Calculated properties

DFT-r2SCAN predicts that the lithium iridium selenide LiIrSe2 (space group P-3m1) (with the lattice vectors of LiIrS2) has a lowest Γ-point phonon frequency excluding acoustic modes (imaginary reported as negative) of 183.5 1/cm.